## In2ScYN4 (No. 2)
DFT-LDA results
remark: doubtful
hole mass (harmonic mean over directions): 0.587 m_e

## Bi2DyO4Cl (No. 123)
DFT (PBE) results
largest spin moment on one atom: 4.827 μB

## InAlSb2 (R3m)
SevenNet-0+D3(BJ) (machine-learned potential) results
remark: without LO-TO splitting
top optical phonon: 289 cm⁻¹

## Ag2GaAlO4 (C2/m)
PBE+D3(BJ) results
hole mass (harmonic mean over directions): 1.153 m_e